At the DFT-r2SCAN level, an arsenic-on-phosphorus substitution (As(P)) in Sr2CaP2O8 (R-3m, #166) (substitution level 1/8) shows a lattice constant a of 5.374 Å, a lattice constant c of 19.55 Å, a mean distance from the doped site to its 4 nearest neighbours of 1.680 Å and a change in volume per atom of 1.154 %.
At the r²SCAN+SOC level, a neutral tungsten-on-tantalum antisite (W(Ta)) (site 3 of 3) in Ta5WAl2C4 (P-3m1, #164) (48-site supercell, all Δμ = 0 relative to the elemental phases) shows a defect formation energy of 2.07 eV.
At the TM level, CdHg3S2TeSe (Amm2, #38) shows a volume of 28.7 Å³/atom.
According to r²SCAN+D3(BJ), a neutral Pt vacancy (5-fold site) in La2RuPt3As4 (P-4m2) (30-atom cell, from the pure elements) has a defect formation energy of 1.53 eV.
According to DFT-r2SCAN, the (10-11) surface of KRuO3 (R-3m) (4.5 Å film) has a surface energy of 0.47 J/m2.
At the r²SCAN+rVV10 level, the (110) surface of Ba5AuAg4 (P4/mmm, #123) (8.5 Å thick film) shows a surface energy of 0.61 J/m2.
According to DFT-PBEsol, a neutral tungsten-on-gallium antisite (W(Ga)) in W2GaSi3 (P4mm, #99) (24-site supercell, all Δμ = 0 relative to the elemental phases) has a defect formation energy of 1.63 eV.
According to DFT-HSE06, a neutral zinc vacancy (V(Zn)) (site 1 of 4) in Hg3Zn5Te8 (Cm, #8) (32-atom supercell) has a calculated widest gap near the Fermi level of 1.117 eV and a calculated gap between filled and empty levels of 0.000 eV.
At the DFT-r2SCAN level, a neutral La-on-Zn antisite in La4Zn2In (R-3m) (28-atom cell, from the pure elements) shows a defect formation energy of 1.12 eV.
According to DFT (LDA), Ba2Zn (I4/mcm, #140) has a volume of 36.0 Å³/atom.
At the r²SCAN+rVV10 level, a phosphorus-on-tellurium substitution (P(Te)) (site 1 of 2) in CsRbAg2ZrTe4 (P2, #3) (substitution level 1/16) shows a net spin moment of the cell of 1 μB and a largest spin moment on one atom of 0.344 μB.
According to B3PW91, AuSnAs (P1, #1) (remark: doubtful) has a calculated widest gap near the Fermi level of 0.825 eV and a calculated gap between filled and empty levels of 0.825 eV.